Within MACE-MPA-0 (machine-learned potential), YAgO2 (P6_3/mmc) is found to have a formation energy of -2.40 eV/atom. Within r2SCAN, SrLaSn4 (P2/m) is found to have a formation energy of -0.57 eV/atom. Ni2Ge (P-62m) was studied in MS1 (remark: doubtful: it includes the strain energy of another functional's geometry), where its formation energy equals -0.33 eV/atom. In experiments on Ni2Ge (Pnma), the formation enthalpy is -26.3 kcal/mol (298 K). CrRh6Au (P4/mmm) was studied in SevenNet-l3i5 (machine-learned potential), where its formation energy equals -0.03 eV/atom. Au2Al2SeS3 (C2) was studied in PBEsol+D3, where its formation energy equals -0.64 eV/atom. double perovskite Ba2NiMoO6 (Fm-3m) was studied in PBEsol, where its formation energy equals -2.26 eV/atom. In7P2AsSb4 (R3m) was studied in r2SCAN, where its formation energy equals -0.25 eV/atom. Sr2IrCoSi2 (P-4m2) was studied in r2SCAN, where its formation energy equals -0.64 eV/atom.